{"formula": "Ge2 N4 Si1", "sg": "P2_1/m, No. 11", "case": "+1% biaxial strain parallel to (001)", "xc": "PET-OMAD-S (machine-learned potential)", "strain energy per atom [meV atom⁻¹]": 2.700, "⟨σ∥⟩ (tension positive) [GPa]": 3.625}
{"formula": "zinc blende InAs", "sg": "F-43m, No. 216", "case": "-1.6% biaxial strain parallel to (001)", "xc": "r2SCAN+D3(BJ)", "strain energy per atom [meV atom⁻¹]": 3.701, "⟨σ∥⟩ (tension positive) [GPa]": -1.342}
{"formula": "C8 Si7 Sn1", "sg": "P3m1, No. 156", "case": "ε_[11-20] = +3%, uniaxial", "xc": "SevenNet-l3i5 (machine-learned potential)", "strain energy per atom [meV atom⁻¹]": 9.454, "σ (uniaxial, tension positive) [GPa]": 9.053}
{"formula": "zinc-blende AlP", "sg": "F-43m", "case": "-1.6% uniaxial strain along [110]", "xc": "PET-OMAD-S (machine-learned potential)", "strain energy per atom [meV atom⁻¹]": 2.025, "σ (uniaxial, tension positive) [GPa]": -1.932}
{"formula": "Al1 Ga1 O3", "sg": "Cm, No. 8", "case": "+1.5% biaxial strain parallel to (001)", "xc": "SevenNet-l3i5 (machine-learned potential)", "strain energy per atom [meV atom⁻¹]": 4.968, "⟨σ∥⟩ (tension positive) [GPa]": 5.096}
{"formula": "zinc-blende InSb", "sg": "F-43m", "case": "+3% biaxial strain in the (001) plane, other dimensions held", "xc": "r2SCAN meta-GGA", "strain energy per atom [meV atom⁻¹]": 17.63, "⟨σ∥⟩ (tension positive) [GPa]": 2.503}
{"formula": "Ga1 Se1", "case": "two-dimensional (2D) nanosheet, uniaxial ε = +0.5% along the shortest lattice translation", "xc": "PET-OMAD-S (machine-learned potential)", "strain energy per atom [meV atom⁻¹]": 0.138, "uniaxial membrane stress (negative in compression) [N/m]": 0.306}
{"formula": "HfZrTiN3", "sg": "P3m1", "case": "+1.5% biaxial strain in the (0001) plane, other dimensions held", "xc": "PET-OMat-S (machine-learned potential)", "strain energy per atom [meV atom⁻¹]": 8.411, "⟨σ∥⟩ (tension positive) [GPa]": 7.809}